Computed values

Crystal  System  Functional  Remark  Bond strength (BDE, 0 K) [eV]
gas-phase dissociation IrCp(OH2) → Ir(OH2) + Cp  -  CCSD(T)//ωB97X-D3(BJ)  not checked against measurements; includes a large, rough spin-orbit shift; a ground state's spin is unsure  3.59
gas-phase dissociation triaz → (CH3)2CHNN + NiPr  parent molecule: the neutral radical of the 1,3-diisopropyltriazenido ligand  CCSD(T)//ωB97X-D3(BJ)  not checked against measurements  1.71
BCl3(py) → BCl2(py) + Cl in the gas phase  py: pyridine  CCSD(T)//ωB97X-D3(BJ)  not checked against measurements  3.73
gas-phase dissociation Se(OiPr)2 → Se(OiPr) + OiPr  -  r2SCAN-D4//ωB97X-D3(BJ)  not checked against measurements  2.31
gas-phase GeF[N(Si(CH3)3)2] → GeF + N(Si(CH3)3)2  hmds: bis(trimethylsilyl)amido  B2GP-PLYP-D3(BJ)//ωB97X-D3(BJ)  not checked against measurements  4.21
the gas-phase dissociation TaCl3(OMe) → TaCl2(OMe) + Cl  -  CCSD(T)//ωB97X-D3(BJ)  not checked against measurements  4.18
gas-phase dissociation La(NMe2)2(OH) → La(NMe2)2 + OH  -  ωB97M-V//ωB97X-D3(BJ)  not checked against measurements  5.28
the gas-phase dissociation CoCp(CO)(CNMe) → Co(CO)(CNMe) + Cp  CNMe: methyl isocyanide  ωB97M-V//ωB97X-D3(BJ)  not checked against measurements  3.15
gas-phase dissociation BCl2(hfac) → BCl(hfac) + Cl  hfac: hexafluoroacetylacetonato  B2GP-PLYP-D3(BJ)//ωB97X-D3(BJ)  not checked against measurements  2.61
the gas-phase dissociation GeCl2(NHMe2) → GeCl2 + HNMe2  -  CCSD(T)//ωB97X-D3(BJ)  not checked against measurements  1.20
gas-phase dissociation LaCp2(SiH3) → LaCp(SiH3) + Cp  -  B2GP-PLYP-D3(BJ)//ωB97X-D3(BJ)  not checked against measurements  4.64
gas-phase dissociation TePhCl → TePh + Cl  -  ωB97M-V//ωB97X-D3(BJ)  not checked against measurements  2.56
the gas-phase dissociation La(vinyl)3 → La(vinyl)2 + C2H3  -  B2GP-PLYP-D3(BJ)//ωB97X-D3(BJ)  not checked against measurements  3.36
gas-phase dissociation AcOnBu → CH3C(O)OCH2 + nPr  parent molecule: butyl acetate  CCSD(T)//ωB97X-D3(BJ)  not checked against measurements; a structure keeps a stray imaginary mode  3.79